First-principles data

PBEsol on r2SCAN+rVV10 geometries predicts that an antipolar o-HfO2 (001) film (Pbca, freestanding, 6 cation layers thick) (a × b × c = 10.0 × 5.2 × 5.0 Å for indexing, unterminated, 1 Ti_Hf in a 52 Å² surface cell, dopants in the sub-surface cation layer) (remark: the same calculation in r2SCAN+rVV10 missed its lab check) has an E_seg (vs. middle of the film, negative = favorable) of -0.033 eV per Ti.